Simulation summary

When a Si dangling bond (backed by three Si, a centre of the Pb family) near the interface of SiO2 on Si(001) (0.9 Å into the Si from interface 1, total charge 0, reaction: Si-H + H2O → Si-OH + H2) is calculated with r2SCAN+rVV10 + transition-state theory with a kT/h prefactor (remark: one path at one site in one model; not checked against measurements), the log10 k_−1 (k_−1 in s⁻¹, reverse step, ZPE-corrected) at 125 °C is -12.4 and the log10 k_−1 (k_−1 in s⁻¹, reverse step, ZPE-corrected) at 400 °C is -1.8.